Calculated properties

DFT-r2SCAN gives a (110) slab of Sc2RuCo in Fm-3m (4.4 Å thick film) a net magnetic moment of 0.36 μB per atom.
DFT-r2SCAN predicts that Ti3VN4 in Pm-3m has a net magnetic moment of 0.21 μB per atom.
DFT-HSE06 predicts that a (110) slab of Nb4Mn5Al in P4/mmm (4.3 Å thick film) has a net magnetic moment of 0.98 μB per atom.
DFT-HSE06 gives a (11-20) slab of Co2AgCu in R-3m (7.7 Å thick film) a net magnetic moment of 1.00 μB per atom.
r2SCAN+rVV10 gives a 2D form of MnCo2Se6 in C2/m (1-layer) a net magnetic moment of 0.31 μB per atom.
DFT-r2SCAN gives gadolinium cuprate in I4/mmm a net magnetic moment of 2.01 μB per atom.
DFT-PBEsol gives a thin (110)-oriented layer of Co2AlSi (slab thickness of about 8 Å, indexed in the ordered cell, Al atoms nearest the surface replaced with Ga) a net magnetic moment of 0.15 μB per atom.
DFT-PBEsol gives a (001) slab of scheelite gadolinium niobate (5.5 Å thick film) a net magnetic moment of 1.17 μB per atom.
DFT-r2SCAN gives a (11-20) slab of MnFeCoNi in P3m1 (4.9 Å thick film) a net magnetic moment of 2.41 μB per atom.
DFT-r2SCAN gives MnFe3Co2 in Cmmm a net magnetic moment of 2.47 μB per atom.
DFT (LDA) gives a 2D form of HoSI in Pmmn (1-layer) a net magnetic moment of 1.33 μB per atom.
DFT-r2SCAN predicts that a (100) slab of Co2PtNi3Al6 in P2/m (12.2 Å thick film) has a net magnetic moment of 0.18 μB per atom.